We ran r²SCAN on monoclinic CoAl$_2$Si$_2$ (cobalt aluminum silicide) [C2/m] and found that its mean atoms-in-molecules (AIM) charge on Co is -2.33 e, its mean atoms-in-molecules (AIM) charge on Al is 1.88 e and its mean atoms-in-molecules (AIM) charge on Si is -0.71 e.